ordered Ga0.5Al0.5Sb (R3m), (0001) plane strained biaxially by -1.2% by r²SCAN => average volume per atom 28.7 A^3/atom
Ag3H2F (I4/mmm) by HSE06 => average volume per atom 13.8 A^3/atom